Calculated properties

compound & system & theory & remark & spacing between cation layers 7 and 8 (counted from the face with the higher vacuum level) [Å] \\
\hline
isolated slab with 8 metal-atom layers built from bulk P21/c Hf$_{0.5}$Zr$_{0.5}$O$_{2}$ in the (011) orientation & hafnium planes alternating with zirconium planes, each surface having 1 oxygen atom(s) per 38 Å² cell replaced with 2 fluorine atoms apiece & r2SCAN+rVV10 & not checked against measurements & 1.425 \\